Computed values

hybrid DFT (HSE06) predicts that H at an interstitial site (H_i) in hexagonal boron nitride (at the measured lattice, charge 0, spin 1/2, about C3v symmetry, nucleus: B with 1 H at 1.37 Å and 3 N at 1.48 Å, 1.37 Å from the atom with the most spin) (remark: this charge is never the stable one) has a ¹¹B quadrupolar coupling constant C_Q of 1.94 MHz, a quadrupolar asymmetry parameter η_Q of 0.00, a Voronoi atomic spin population ρ of 0.023 electrons, a site-projected net spin of s character (PAW sphere) of -0.003 electrons and an integrated p spin density inside the atomic PAW sphere of 0.035 electrons.
r2SCAN on HSE06 geometries gives B on Si's site next to N on O's site in alpha-quartz SiO2 (P3221) (charge +1, spin 1/2, about C1 symmetry, nucleus: B with 2 O at 1.32 to 1.33 Å and 1 N at 1.54 Å, part of the defect, 1.54 Å from the atom with the most spin) a ¹¹B quadrupolar coupling constant C_Q of 3.53 MHz and a Voronoi atomic spin population ρ of -0.008 electrons.
hybrid DFT (HSE06) predicts that a B-vacancy complex (B_Si–V_Si) in diamond cubic elemental silicon (charge 0, spin 1/2, about Cs symmetry, nucleus: B with 3 Si at 2.03 to 2.04 Å, part of the defect, 4.37 Å from the atom with the most spin) has a ¹¹B quadrupolar coupling constant C_Q of 4.33 MHz, a quadrupolar asymmetry parameter η_Q of 0.00, a Voronoi atomic spin population ρ of 0.005 electrons and an integrated p spin density inside the atomic PAW sphere of 0.002 electrons.